Crystal; Space group; System; Functional; Remark; Result
gas-phase dissociation SiH3(SMe) → SiH3 + SMe; -; -; CCSD(T)//ωB97X-D3(BJ); not checked against measurements; D_0 3.56 eV
*CH3OH → *CH3 + *OH on β-Mo2N(001) (Mo/N-terminated); -; -; rev-vdW-DF2; this method missed its lab check; "energy barrier for the surface reaction from the adsorbed initial state 1.29 eV; transition-state energy relative to the gas-phase reactant 0.30 eV"
amorphous gallium-zinc oxide (5:1 Ga:Zn); -; "Zn atom (bonded to 4 O; 3.28 Å from the defect) at interstitial H (charge -1; as H on metal; nearest metals Ga at 1.5 Å, Ga at 2.0 Å, Ga at 3.2 Å, Zn at 3.3 Å and Ga at 3.6 Å)"; HSE06 on r2SCAN geometries; "such values missed their lab check; a learned potential made the glass; usually not the lowest form at this charge; includes a lasting rearrangement of the glass"; ⁶⁷Zn quadrupolar coupling constant C_Q -14.1 MHz
the first intermediate in the aqueous cleavage of the Si-N bond of SiH2(NH2)-NHSiH3 (a cluster model of hydrogen-rich nitride or polysilazane) by F⁻; -; "3 further explicit waters, etchant at 1 mol/L, associative path; at this point: adduct"; ωB97M-V/SMD//B3LYP-D4; -; "WBI of the Si–N bond to the leaving group 0.71; intrinsic atomic orbital partial charge on the central silicon atom 1.30 e; partial charge on the leaving nitrogen from intrinsic atomic orbital analysis -1.17 e; Si-F Wiberg bond order (new bond) 0.37"
(101) face of alpha-cristobalite SiO2 carrying 4.9 hydroxyls per square nanometre as single silanols; -; "surface O atom (bonded to Si; accepting an H bond from N, accepting 2 H bonds from O; 0.1 Å below the adsorbate-free surface's top heavy atom) beside reacted Ta(NtBu)(NMe2)3 (turned into C10H29N4Ta (with H2 from the slab, on O)), θ = 0.61 nm⁻²"; HSE06 ΔSCF on r2SCAN+rVV10 geometries; "its lab check passed, but had no case like this; other products may be lower"; "O 1s binding energy (referenced to the vacuum level of the adsorbate-free surface, calibrated to one measured line) 535.24 eV; ΔEB(O 1s) relative to the substrate line -2.71 eV"
amorphous indium-zinc oxide (1:1 In:Zn); -; "O atom (bonded to 4 In; 3.93 Å from the defect) at an O vacancy (charge +2; the missing O was bonded to 2 In and 2 Zn; nearest metals Zn at 2.3 Å, In at 2.5 Å, In at 2.7 Å, Zn at 3.1 Å and Zn at 3.2 Å)"; r²SCAN; "such values missed their lab check; a learned potential made the glass"; "NQCC C_Q for ¹⁷O 1.44 MHz; asymmetry parameter of the nuclear quadrupole interaction 0.79"
oxygen vacancy, amorphous InGaZnO4, 3 K/ps cooling; -; simulation cell of 168 atoms, sample ID 3, Fermi level at the conduction band bottom, energies vs. ½O2; r²SCAN; "a learned potential made the glass; not checked against measurements"; combined formation (lowest) and long-range migration energy, E_f + Eb, in the +2 charge state 3.30 eV
AlN(10-10) fully covered with Al-OH and N-H groups (one OH per top Al, one H per top N); -; "Si atom (in Cl3Si; bonded to 3 Cl, and to O of the surface) of reacted SiCl4 (split into Cl3Si (on O) and Cl (with no bond to the surface)), θ = 1.08 nm⁻²"; r2SCAN on r2SCAN+rVV10 geometries; "the surface is metastable, as it has a lower form; other products may be lower"; "Bader charge on Si in the ground state 3.00 e; Bader charge on Si in the core-hole state, including the charge of the hole 2.67 e; number of electrons gained by the adsorbate on core-hole formation from Bader analysis, which overestimates the charge transfer 0.25"
2×1-reconstructed Si(001) with rebonded SB steps, otherwise H-terminated; -; "reaction SiH4(g) → SiH3* + H* (dissociative adsorption; SiH3 goes to the Ge atom and H to the Si atom) at two neighbouring rebonded atoms at a step's foot (bare Si and bare Ge), 4.73 nm² simulation cell"; transition-state theory on rev-vdW-DF2//r2SCAN+rVV10; r2SCAN+rVV10 missed its lab check on barriers; "log10 of the reaction rate per free site in s⁻¹ from the gas at 1 Torr and 1000 °C 4.6; base-10 logarithm of the rate constant (s⁻¹) at 400 °C, with the adsorbed state as the initial state 11.3; base-10 logarithm of the rate constant (s⁻¹) at 600 °C, with the adsorbed state as the initial state 11.4; base-10 logarithm of the rate constant (s⁻¹) at 800 °C, with the adsorbed state as the initial state 11.5; base-10 logarithm of the rate constant (s⁻¹) at 1000 °C, with the adsorbed state as the initial state 11.6"
fcc Cu Σ5 (001) twist grain boundary containing H; -; solute concentration at the boundary of 1 atom/0.64 nm²; r²SCAN; this method missed its lab check; segregation energy from interstitial solution in bulk copper to the energetically most favourable site (negative if bound) -0.13 eV
amorphous Ga2O3 with one O atom replaced by Cl; -; for EF at the conduction band minimum and ½Cl2 and ½O2 reservoirs, at the oxygen site formerly bound to gallium at 1.90, 1.90 and 1.98 Å; HSE06 (relaxed in HSE06); "a learned potential made the glass; not checked against measurements; one site in one model"; "defect formation energy, q = +1 3.30 eV; defect formation energy, q = -1 3.71 eV"
bare Cu(111) versus methylated amorphous SiO2 (a model of SiOCH), with 2.8 Si-CH3 and 1.4 OH per nm²; -; "initial uptake of bis(ethylcyclopentadienyl)ruthenium after the inhibitor methanethiol (100 Pa; a layer with a one-molecule gap in each cell wherever it stays), precursor at 10 Pa"; transition-state theory on rev-vdW-DF2//r2SCAN+rVV10 (no better than guessing on published processes); "this method missed its lab check on sticking probabilities; first steps on ideal surfaces, not a film's selectivity; one patch of a glass that a learned potential made; the limits are for a further step that takes 1 s or no time; the slab may have a lower form; this approach missed its lab check on selectivity"; "log10 uptake-rate ratio, Cu(111) over SiOCH, at 150 °C (lower bound) 1.2; upper bound of log_10(r_Cu(111)/r_SiOCH), r = uptake rate, at 150 °C 4.1"
Si2N2O; Cmc21; interstitial H, charge +1; r²SCAN; such values missed their lab check; "N 1s binding energy shift relative to defect-free bulk in the initial-state approximation (single atom 1.0 Å from the defect centre) 3.02 eV; O 1s binding energy shift relative to defect-free bulk in the initial-state approximation (single atom 2.4 Å from the defect centre) 0.94 eV; O 1s binding energy shift relative to defect-free bulk in the initial-state approximation (single atom 2.5 Å from the defect centre) 0.92 eV; O 1s binding energy shift relative to defect-free bulk in the initial-state approximation (single atom 2.7 Å from the defect centre) 0.72 eV; initial-state EB(defective) − EB(pristine) for N 1s, averaged over 2 atoms 2.8 Å from the defect center 0.84 eV; N 1s binding energy shift relative to defect-free bulk in the initial-state approximation (single atom 2.9 Å from the defect centre) 0.67 eV"
hexagonal ZnO (P63mc) in which Hf substitutes for 2.08% of the Zn (dopant concentration 8.8×10²⁰ cm⁻³); -; neutral dopants in a periodic supercell, undoped r2SCAN lattice parameters, without SOC; HSE06 on r2SCAN geometries; not checked against measurements; EF − E_CBM of the pure host at equal electron concentration with a homogeneous compensating background charge 1.507 eV
4H-SiC; -; Cl at the C position next to a Si vacancy, 4H polytype, charge +2, spin 3/2, on the hexagonal site of Si and the quasi-cubic site of C, about Cs symmetry, nucleus: Si with 4 C at 1.84 to 1.89 Å, 1.84 Å from the atom with the most spin, mean of 4 alike; PBEsol on HSE06 geometries; "a state with opposed spins is lower; the ground state is unsure"; Voronoi atomic spin population ρ 0.015 electrons
gaseous SnH2; -; name: tin dihydride; ωB97X-D3(BJ); -; "net Hirshfeld charge on the Sn atom 0.27 e; Hirshfeld charge per H atom -0.14 e"
hcp Ru; -; Nb–vacancy pair moving on the Ru sublattice, path: the lowest for long-range travel; RPBE; -; migration energy 2.24 eV
pristine (10-10) facet of β-phase Si3N4; -; etch step Cl2(g) → Cl (on 1 N) + Cl (on 1 Si), with the surface's N-Si parted (Cl2 breaking its Cl-Cl bond), lateral cell size: 1.32 nm²; HSE06-D3(BJ)//r2SCAN+rVV10; -; "calculated thin-slab energy gap before the reaction step, taking surface states into account 2.73 eV; highest occupied orbital energy of the initial slab on the absolute vacuum scale -5.69 eV; position of the slab's lowest empty level prior to reaction, with the vacuum level set to zero -2.96 eV; calculated band gap of the thin slab with adsorbed products, including surface states 2.92 eV"
amorphous Ga-Zn oxide (Ga:Zn = 1:1); -; "O atom (bonded to 1 Ga and 3 Zn; 3.24 Å from the defect) at an O vacancy holding one H (charge +1; as H on metal; the missing O was bonded to 2 Ga and 2 Zn; nearest metals Zn at 1.8 Å, Zn at 2.0 Å, Ga at 2.5 Å, Zn at 3.0 Å and Ga at 3.0 Å)"; HSE06 on r2SCAN geometries; "such values missed their lab check; a learned potential made the glass"; NQCC C_Q for ¹⁷O 1.87 MHz
zinc-blende GaAs; F-43m; interstitial Fe, neutral, 2 unpaired electrons, 1e20 defects/cm³; HSE06 (partly with r2SCAN force constants) + T-matrix and Boltzmann transport; "the same calculation in r2SCAN missed its lab check; leaves out scattering by the defect's spin or reorientation"; "decrease in the lattice contribution to the thermal conductivity at 300 K 32 %; 300 K thermal resistivity rise due to defects 10 m K/kW"
diamond cubic Si; Fd-3m; interstitial Rh, net spin 1 μB at charge 0 and 0 μB at charge -1; r²SCAN; such energies were too low in their lab check; "Eem for electron capture at q = 0 (vertical, if radiative) 0.40 eV; vertical photoionisation energy for electron release from charge state -1 0.56 eV; photon energy of vertical emission on hole capture at charge -1, if radiative 0.22 eV; vertical valence-band-to-defect transition energy, initial charge 0 0.38 eV"
monoclinic HfO2; -; N at the O position, O sublattice position coordinated by 3 Hf atoms, mean separation 2.08 Å, total spin magnetization 1 μB (charge state +6), 0 μB (charge state +5), metastable state of the +5 defect; HISS; "it has rearranged away from the named sites; an unsure charge correction; such values missed their lab check"; Eem for electron capture at q = +6 (vertical, if radiative) 3.68 eV
MgO; Fm-3m, #225; Cr at the Mg position, lowest formation energy configuration for each q; HSE; not checked against measurements; relaxation volume ΔV_rel of the 0 charge state 3.0 Å^3
reaction IrH(PF3)4(g) + 5/2 (CH3)2NNH2(g) → Ir(s) + 2 HN(CH3)2(g) + 4 PF3(g) + HCN(g) + 2 NH3(g); -; -; RPBE//rev-vdW-DF2; this method missed its lab check, putting depositions too far uphill; "ΔE_rxn (electronic) -0.47 eV; free energy change of the reaction at 200 °C, 1 bar of each gas -5.04 eV; free energy change of the reaction at 300 °C, 1 bar of each gas -5.92 eV; free energy change of the reaction at 400 °C, 1 bar of each gas -6.78 eV"